{"compound": "WMoN", "space_group": "C2/m", "method": "SevenNet-0 (machine-learned potential)", "volume [Å³ per atom]": 12}
{"compound": "SrInCuS3", "space_group": "Cmcm", "method": "DFT-LDA", "mean electron effective mass [electron masses]": 0.19}
{"compound": "CrTiAs2", "space_group": "P-3m1", "system": "lattice parameters set to CrHfAs2 values", "method": "DFT-LDA", "net magnetic moment [μB per atom]": 0.0}
{"compound": "CdTiSeO6", "space_group": "P312", "system": "lattice parameters set to CdTiTeO6 values", "method": "DFT (PBEsol)", "lowest optical phonon at the zone centre (negative if imaginary) [cm⁻¹]": 68.63}
{"compound": "MnCd3O4", "space_group": "Pmmm", "method": "DFT (PBEsol)", "remark": "not the ground state", "lowest optical phonon at the zone centre (negative if imaginary) [cm⁻¹]": -79.28}
{"compound": "Zr2TiHfO8", "space_group": "Imm2", "method": "DFT (PBEsol)", "formation energy [eV per atom]": -3.4}
{"compound": "famatinite In0.25Ga0.75As", "method": "r2SCAN meta-GGA", "remark": "without LO-TO splitting", "highest zone-center phonon frequency [cm⁻¹]": 265}
{"compound": "Pt5Ag", "space_group": "Cmmm", "method": "r2SCAN meta-GGA", "density [g/cm³]": 19.33, "mean distance to the nearest neighbour [Å]": 2.774, "lattice constant a [Å]": 3.978, "lattice constant b [Å]": 11.95, "lattice constant c [Å]": 3.916, "mean distance from the Ag site to its 12 nearest neighbours [Å]": 2.803}
{"compound": "ordered Hf2Ga0.5Al0.5N", "space_group": "P-6m2", "system": "lattice parameters set to Ti4GaAlN2 values", "method": "OFR2", "density of states within about 0.2 eV of the Fermi level [states/eV per atom]": 0.289}
{"compound": "ordered Hg0.25Zn0.75S", "space_group": "Cm", "method": "r2SCAN+D3(BJ)-ATM", "volume [Å³ per atom]": 21}
{"compound": "M-type LuTaO4", "space_group": "C2/c", "system": "-1.6% (001) biaxial strain", "method": "HSE06 hybrid DFT", "theoretical smallest direct gap [eV]": 5.766}
{"compound": "hexagonal perovskite Ba5Ta4O15", "system": "uniaxial strain ε = -1.6% along [1-100]", "method": "PET-OMat-S (machine-learned potential)", "lowest optical phonon at the zone centre (negative if imaginary) [cm⁻¹]": 56.82}